rev-vdW-DF2 predicts that a cluster of 5 Bi atoms on adsorbate-free Si(100) in the p(2×2) buckled-dimer reconstruction (lowest-energy structure found, unreacted with the surface) (remark: the same calculation in r2SCAN+rVV10 missed its lab check) has an average adatom–adatom binding energy per atom of the cluster, isolated-adatom reference (positive = attractive) of 0.59 eV, an energy to remove one atom from the cluster as an isolated adatom of 0.40 eV, a mean adsorption energy per atom relative to free atoms (positive = exothermic) of 3.34 eV and an E_frag (3 + 2 atoms, fragments adsorbed) of -0.40 eV.